When the reaction ZnEt2 → ZnEt* + Et* (ZnEt2 = diethylzinc) at a full inhibitor layer of aniline (bound by aniline → C6H6N* + ½ H2; 4.5 per nm²) on bare TiN(100) surface (surface cell area 1.78 nm²) is calculated with r2SCAN+rVV10, the reacting Zn-C distance at the transition state is 2.64 Å, the reacting Zn-Ti distance at the transition state is 3.11 Å and the reacting C-Ti distance at the transition state is 2.26 Å.